DFT results

compound & method & volume [Å³/atom] \\
\hline
ε-tellurium tetraiodide & r2SCAN0 & 45.9 \\
schreibersite (triiron phosphide) & PBE & 11.2 \\